DFT-r2SCAN predicts that TaRu2 (space group I4/mmm) has an in-plane ρ0 × λ (⊥ c) of 7.106 10⁻¹⁶ Ω m² and a ρλ along the c-axis of 22.36 10⁻¹⁶ Ω m².
DFT-r2SCAN predicts that CaZn₂Al intermetallic (space group R3̄m, No. 166) (same cell size and shape as CaCu₂Al) has an in-plane ρ0 × λ (⊥ c) of 10.28 10⁻¹⁶ Ω m² and a ρλ along the c-axis of 15.59 10⁻¹⁶ Ω m².